Simulation summary

r²SCAN predicts that TiTaSi₂As₂ [P4mm, no. 99] has an E_form of -0.6 eV/atom.
HLE17 predicts that K₅H₄Br [Immm, no. 71] (at the lattice parameters of K₅H₄Cl) has a calculated lowest direct bandgap of 5.159 eV.
r²SCAN predicts that YBaSe₂F [P4/mmm, no. 123] (-2% (001) biaxial strain) has an out-of-plane strain normal to (001) of 0.491 %.
CHGNet 0.3.0+D3(BJ) (machine-learned potential) predicts that W3MoS5Se3 [P3m1] (-0.8% uniaxial strain along [11-20]) has a volume of 18 Å³ per atom.